- Sc2LiAlGa [Pmc21]: PET-OMAD-S (machine-learned potential) cell volume per atom 19 Å³/atom
- Sr8MgIn2 [Immm], indium-site aluminum (AlIn), 1 in 6: DFT-r2SCAN ΔE_sub 1.0 eV
- V3SiC [Cmcm]: r2SCAN+rVV10 D(E) averaged from about 0.2 eV below to about 0.2 eV above EF 0.576 states/eV per atom
- epsilon-Fe5Al8: DFT-PBEsol length of lattice vector a 8.725 Å
- Hf2Au2In [P42/mnm], indium-site thallium (TlIn), 1 in 8: DFT-HSE06 (remark: doubtful: it includes the strain energy of another functional's geometry) ΔE_sub 0.7 eV
- CaLa2ThN4(100) surface [I4/mmm], 12.8 Å film: DFT-PBEsol ionization potential 2.8 eV
- Hf3CuZn8 [Cm], neutral vacancy on the zinc sublattice (VZn) (site 4 of 4), 36-atom cell, from the pure elements: PET-OMAD-S (machine-learned potential) defect formation energy 1.1 eV
- MgScCrS4 [Imma]: HISS calculated largest energy gap near the Fermi level 2.758 eV, calculated energy of the lowest unoccupied state relative to the highest occupied state 2.758 eV, maximum local spin moment 3.008 Bohr magnetons